- gaseous SnH3Me⁻, doublet, anion of: trihydrido(methyl)tin: ωB97X-D3(BJ) (remark: the ion is at best metastable) maximum Hirshfeld atomic spin population among the single-atom H ligands at the Sn centre 0.21, Hirshfeld spin population ρ$_s$(CH₃) 0.02